Calculated properties

1. Q³ α-cristobalite SiO2(101) surface (4.9 SiOH nm⁻²), band of the Si-O stretch of OH bonded to Hf and Si (mixed with the torsion of OH bonded to Si; 2 modes per cell) at the reacting site before the step Hf-O-H* + TiCl4 → Hf-O-TiCl3* + HCl (earlier: HfCl4 binds at O-H and loses Cl as HCl, then H2O replaces the grafted group's Cl with OH, releasing HCl (three times)), slab model with a cell area of 1.6 nm²: PBEsol (remark: such values missed their lab check in r2SCAN+rVV10) intensity-weighted band centre (harmonic) 842 1/cm